First-principles data

Compound & Space group & Method & Elastic stiffness coefficient c$_{33}$ [GPa] & Elastic stiffness coefficient c$_{44}$ [GPa] & Polycrystalline Poisson's ratio ν (Hill average) & Calculated Vickers hardness (empirical relation) [GPa] & Longitudinal acoustic velocity (polycrystalline average) [km/s] & Polycrystalline shear wave velocity [km/s] \\
\hline
Ga$_{3}$PAs$_{2}$ & P3m1, #156 & PBEsol+D3(BJ) & 154.9 & 40.35 & 0.250 & 6.945 & 5.260 & 3.037 \\